First-principles data

rev-vdW-DF2 run on N(CH3)2-precovered (3.6 nm⁻²), Si-terminated CoSi2(111) with adsorbed CoCl, surface cell area 1.12 nm² (remark: this method missed its lab check on clean surfaces) finished: formation energy relative to Co(s), HCl(g) and H2(g) = -1.51 eV, shift in adsorption energy vs. the clean surface (positive if weaker) = -0.34 eV
r2SCAN run on interstitial O2 molecule in a-InGaO with In:Ga = 1:5, at the edge of a void, where it stays an S = 1 O2 molecule at net charge 0, neither O attached to a metal, electron chemical potential at the CBM, O2 gas reservoir (remark: a learned potential made the glass; not checked against measurements, and a related check on crystals missed; without dispersion; one site in one model) finished: formation energy at charge 0 = 0.31 eV, formation energy at charge -1 = 0.03 eV, formation energy at charge -2 = -0.83 eV
r2SCAN run on near-interface H_i at the GaN(1-100)/Si3N4 interface, 5.8 Å into the GaN from interface 2, bonded to 1 Ga + 1 N at charge +1, bonded to 3 Ga at charge -1, Fermi level at the VBM of GaN, against H2 molecules (remark: one site in one model; not checked against measurements) finished: formation energy of the defect with charge q = +1 = -0.01 eV, formation energy of the defect with charge q = -1 = 4.35 eV
r²SCAN+rVV10//rev-vdW-DF2 run on Al(CH3CH(CH2)CH3)(EtCp) adsorbed on Al-terminated Ni2Al3(10-11) (remark: the same calculation in rev-vdW-DF2 missed its lab check; an adsorbate's ring lies on the surface, and has nearly left its metal) finished: formation energy relative to Al(s), CH4(g) and H2(g) = 9.15 eV